DFT results

With vdW-DF-cx, we obtain for a free-standing 2D crystal of MgWO4 (C2/c) (N = 2 layers) an electron affinity (EA) of 4.25 eV.
Calculations on the (010) surface of Ca2MnO4 (Pbam) (9.2 Å film) with r2SCAN meta-GGA yield an electron affinity (EA) of 2.89 eV.
With GGA-PBEsol, we obtain for a (11-20)-oriented HgIn4P4S surface (R3m) (t_film = 8.3 Å) an electron affinity (EA) of 4.12 eV.
With HISS, we obtain for a free-standing 2D crystal of HfSn3S5Se3 (Pm) (1-layer-thick film) an electron affinity (EA) of 5.56 eV.